Calculated properties

LiCuMnS2 in I212121 / r2SCAN / calculated minimum direct band gap 2.07 eV
YFe4Co8 in I4/mmm / r2SCAN / net magnetic moment μ 1.9 μB per atom